Simulation summary

| Formula | Space group | Functional | Vibrational free energy (50 K) [meV/atom] | Vibrational free energy (100 K) [meV/atom] | Vibrational free energy (200 K) [meV/atom] | Vibrational free energy (298 K) [meV/atom] | Vibrational free energy (600 K) [meV/atom] | Vibrational free energy (1000 K) [meV/atom] |
|---|---|---|---|---|---|---|---|---|
| Y2Be2GeO7 | P-421m | r2SCAN | 84 | 83 | 76 | 64 | -8 | -156 |
| Nb2MoO6 | P2/c, #13 | r2SCAN+U | 68 | 67 | 59 | 45 | -37 | -199 |
| Ba2ErCu3O6 | P4/mmm, #123 | r2SCAN | 49 | 46 | 31 | 8 | -103 | -307 |
| Dy3Au3Sb4 | I-43d | r2SCAN | 18 | 10 | -19 | -60 | -231 | -518 |